First-principles data

Within PBEsol on HSE06 geometries, Ti on Si's site next to a vacancy of N in beta-Si3N4 (P63/m) (charge 0, spin 1/2, on the N site with 3 Si at a mean 1.73 Å, about Cs symmetry, nucleus: Ti with 4 N at 1.91 to 2.75 Å, part of the defect and with the most spin) (remark: transition-metal guests' couplings missed their lab check; the orbital term is left out, and may be large) is found to have an axial ⁴⁷Ti hyperfine coupling b (A∥ = a + 2b) of -7.69 MHz. H(i)–H(i) in rutile TiO2 (P42/mnm) (charge 0, spin 1, about C1 symmetry, nucleus: Ti with 6 O at 1.99 to 2.04 Å, 5.46 Å from the atom with the most spin) was studied in PBEsol on HSE06 geometries (remark: hardly checked against measurements for such a metal; the orbital term is left out, and may be large), where its axial ⁴⁷Ti hyperfine coupling b (A∥ = a + 2b) equals 3.13 MHz.